Calculated properties

Compound & Symmetry & System & Theory & Remark & Ionization potential (IP) [eV] \\
\hline
AcOH & R-3m & (10-10) surface, 6.0 Å film & r2SCAN & - & 4.0 \\
distrontium stannate & Cmce, No. 64 & (110) surface plane, film 5.2 angstroms in thickness & WC & - & 4.2 \\
MgPb3S4 & R-3m, No. 166 & (11-20) surface plane, film 8.1 angstroms in thickness & HISS & - & 5.5 \\
Mg2MnSe3 & Imm2, No. 44 & (100) surface plane, film 8.4 angstroms in thickness & HSE06 & not the ground state & 6.4 \\
InGa2AlP4 & P3m1, No. 156 & (11-20) surface plane, film 9.8 angstroms in thickness & r2SCAN & - & 5.7 \\
AuAgBiSe3 & P21/m & (010) surface, 8.2 Å film & PBEsol & - & 5.0 \\
IrAsTe & Pca21, No. 29 & (010) surface plane, film 12.3 angstroms in thickness & TASK & - & 4.9 \\
silicon(IV) selenide & P-4m2, No. 115 & isolated sheet, number of layers: 1 & SCAN+rVV10 & - & 5.1 \\
Al2AsSb & Pmc21, No. 26 & (010) surface plane, film 14.4 angstroms in thickness & HLE16 & - & 6.0 \\
BaMg2FeH8 & P-3m1, No. 164 & (10-10) surface plane, film 11.7 angstroms in thickness & HISS & - & 5.8 \\
Cs2ScCoBr6 & P-3m1, No. 164 & (10-10) surface plane, film 13.1 angstroms in thickness & r2SCAN & - & 3.5 \\
Fr4RbBr5 & Immm, No. 71 & (100) surface plane, film 10.2 angstroms in thickness & HISS & - & 6.5 \\